Simulation summary

Task: estimate the r²SCAN shifted to the HSE06 gap result for ZnSe (R3m).
Answer: refractive index at 589 nm (across c) 2.61 and refractive index at 589 nm (along c) 2.62
When ZnSe (F-43m) is measured, the refractive index is 2.62 (average index, visible) and the refractive index is 2.44 (at 2000 nm, 298 K).

Q: What does r²SCAN shifted to the HSE06 gap give for Li₂CuO₂F (C2/m)?
A: The refractive index at 589 nm (perpendicular to the bc plane) is 1.66, the refractive index at 589 nm (along c) is 2.26 and the refractive index at 589 nm (along b) is 2.52.

Task: estimate the r²SCAN+rVV10 shifted to the HSE06 gap result for C₅H₉NO₆S (P1̄).
Answer: refractive index at 589 nm (at 25° from b) 1.62, refractive index at 589 nm (at 17° from a) 1.63 and refractive index at 589 nm (at 24° from c) 1.72

Q: What does r²SCAN+rVV10 shifted to the HSE06 gap give for TlCaI3 (Cmcm)?
A: The refractive index at 589 nm (along a) is 2.24, the refractive index at 589 nm (along b) is 2.23 and the refractive index at 589 nm (along c) is 2.21.